Cd4Hg3S6Se [No. 160], P = 1 GPa | HISS+SOC | mean atomic volume: 25.2 Å3/atom
Sc2Ag4Cu2B [No. 139] | SevenNet-0 (machine-learned potential) | mean atomic volume: 15.9 Å3/atom
BaMg4Pb2Si [No. 123] | r2SCAN+SOC | mean atomic volume: 27.0 Å3/atom
Rb2NbSeCl5 [I4mm] | r²SCAN | mean atomic volume: 29.4 Å3/atom
MnFeB2 [Amm2] | HISS | mean atomic volume: 8.7 Å3/atom
In6N3PAs2 [No. 157], P = 8 GPa | PET-MAD-S 1.6 (machine-learned potential) | mean atomic volume: 19.4 Å3/atom
MgZr3N [No. 47], P = 4 GPa | OFR2 | mean atomic volume: 18.1 Å3/atom
AcBr2I [No. 63], +2% uniaxial deformation along [010] | r²SCAN | mean atomic volume: 35.3 Å3/atom
ZnHg3Te4 [No. 38] | Stillinger-Weber (force field) | mean atomic volume: 35.0 Å3/atom
PbGe4SiN8 [No. 160] | GGA-PBEsol | mean atomic volume: 10.5 Å3/atom
sodium bismuth titanate [No. 99] | r2SCAN+D3(BJ)-ATM | mean atomic volume: 12.4 Å3/atom
Ti2NiH2 [I4/mmm] | r²SCAN | mean atomic volume: 9.6 Å3/atom